Calculated properties

| formula | space group | system | method | result |
|---|---|---|---|---|
| LiNO2·H2O | P21/c | - | r2SCAN+rVV10 and r2SCAN | strongest infrared line wavenumber 3365 cm-1; band strength A of the most intense IR absorption 1740 km/mol; combined IR intensity of all vibrational modes 5523 km/mol; max. polar LO freq. 3473 cm-1 |
| cubic perovskite F3NiRb | - | - | r2SCAN+U | nearest-neighbour bond length d(Ni–F) 2.04 Å; nearest-neighbour bond length d(Rb–F) 2.88 Å |
| Ga2MgN4Si | I-42m | - | r2SCAN meta-GGA | √⟨u²⟩ per Cartesian component for Mg at 298 K 0.068 Å; √⟨u²⟩ per Cartesian component for Ga at 298 K 0.058 Å; √⟨u²⟩ per Cartesian component for Si at 298 K 0.053 Å; √⟨u²⟩ per Cartesian component for N at 298 K 0.062 Å |
| AgAlSiTe4 | I-4 | - | r2SCAN+rVV10 | energy above hull (E_hull) 0.0 meV atom⁻¹; atomisation energy per atom 3.38 eV atom⁻¹; mass density 5.26 g/cc; ΔE_f with SOC -0.261 eV atom⁻¹ |
| CoLi8O6 | P63cm | at 300 K | r2SCAN+U | third-order force as a percentage of the second-order force for classical thermal displacements 24; four-phonon percentage of the total scattering rate of heat-carrying phonons 5; coherence contribution to lattice thermal conductivity in percent 11 |
| HfMnO4 | P2/c | - | r2SCAN+U and HSE06 | strongest infrared line wavenumber 429 cm-1; band strength A of the most intense IR absorption 1661 km/mol; combined IR intensity of all vibrational modes 7099 km/mol; max. polar LO freq. 778 cm-1 |
| CaO11P2Ta2 | C2/c | p-type conduction | HSE06+SOC | thermopower S with 1e+18 carriers/cm³ at 600 K 728 μV K⁻¹; thermopower S with 1e+19 carriers/cm³ at 600 K 530 μV K⁻¹; thermopower S with 1e+20 carriers/cm³ at 600 K 333 μV K⁻¹; thermopower S with 1e+21 carriers/cm³ at 600 K 149 μV K⁻¹ |
| MoO6Rb2Se | Pnma | at 300 K | r2SCAN meta-GGA | median v_g (heat carriers, highest-κ direction) 1.7 km/s; median τ_ph (heat carriers, highest-κ direction) 0.89 ps |